Calculations on a neutral Pd monovacancy (V(Pd)) (14-fold site) in Zr3Pd2Zn (P4mm) (24-atom cell) with r²SCAN-L yield a D(E) averaged from about 0.4 eV below to about 0.4 eV above E_F of 0.823 states/eV per atom.
Calculations on the (001) YCu3P2 surface (C2/m) (12.7 Å film) with HSEsol yield a WF of 2.63 eV.
With HSE06+D3(BJ), we obtain for a neutral Te-on-S antisite (Te(S)) (site 2 of 5) in ZrMo3S5Te3 (P3m1) (36-atom cell) a D(E) averaged from about 0.4 eV below to about 0.4 eV above E_F of 0.143 states/eV per atom, a spin polarization ratio near the Fermi energy of 37.24 % and a largest local magnetic moment (spin contribution) of 0.337 μ_B.
With PBEsol, we obtain for a Mg-on-La substitution (Mg(La)) in Ba2LaRuO6 (P-1) (1 in 4) (remark: not the ground state) a lattice parameter a of 5.933 angstrom, a lattice constant b of 5.942 angstrom, a c lattice constant of 5.929 angstrom, an average distance from the impurity site to the 6 nearest atoms of 2.180 angstrom and a relative change in mean atomic volume of -2.981 %.
With HSE06, we obtain for ordered Ta0.5Nb1.5O5 (P1) a theoretical maximum bandgap in the neighbourhood of the Fermi energy of 3.815 eV and a theoretical occupied-unoccupied gap of 3.815 eV.
Calculations on the (10-10) FeCo3Pd2 surface (P-3m1) (9.0 Å film) with PBEsol yield an E_surf of 2.13 J/m^2.
With PBEsol, we obtain for the (110) Ag5Al2 surface (I4/mmm) (8.7 Å film) (remark: doubtful) a WF of 4.41 eV.
Calculations on a Ge-on-Sb substitution (Ge(Sb)) in La3SbO3 (P-1) (1 in 4) with PBEsol (remark: doubtful) yield a cell spin magnetic moment of 0.331 μ_B and a largest local magnetic moment (spin contribution) of 0.104 μ_B.
Calculations on a 2D sheet of WMo2ReSe8 (Pm) (1 layer) with r²SCAN+D3(BJ) yield a D(E) averaged from about 0.2 eV below to about 0.2 eV above E_F of 0.344 states/eV per atom.
With r2SCAN, we obtain for a Ca-on-Na substitution (Ca(Na)) in NaLaOsH6 (F-43m) (1 in 8) a lattice parameter a of 7.343 angstrom, an average distance from the impurity site to the 12 nearest atoms of 2.556 angstrom and a relative change in mean atomic volume of 0.629 %.
Calculations on a neutral Nb monovacancy (V(Nb)) in LaNbSi3 (P6_3/mmc) (30-atom cell) with PBEsol yield a D(E) averaged from about 0.4 eV below to about 0.4 eV above E_F of 0.421 states/eV per atom.
With TASK, we obtain for MnFe3 (P6_3/mmc) a D(E) averaged from about 0.4 eV below to about 0.4 eV above E_F of 0.792 states/eV per atom, a spin polarization ratio near the Fermi energy of -65.95 % and a largest local magnetic moment (spin contribution) of 3.348 μ_B.